rev-vdW-DF2 on r²SCAN+rVV10 geometries gives Rh adatom on freestanding 1H-MoS2 (monolayer) with one Mo atom substituted by Nb (remark: the same calculation in r2SCAN+rVV10 missed its lab check) an E_bind at the most favourable binding site, free-atom reference, positive when bound of 3.99 eV, a saddle-point energy for permeation relative to the free atom of -0.22 eV, an energy at the most stable site relative to an adatom on the pristine sheet of -0.71 eV and an energy at the through-sheet saddle point with respect to an adatom on the defect-free sheet of 3.07 eV.